DFT results

ordered Ba0.25Sr0.5Ca0.25O [P4/mmm, no. 123] by AM05 (remark: doubtful: it includes the strain energy of another functional's geometry) → energy of mixing from BaSr3O4 and BaCa3O4 in the Pm-3m structure 14.45 meV/atom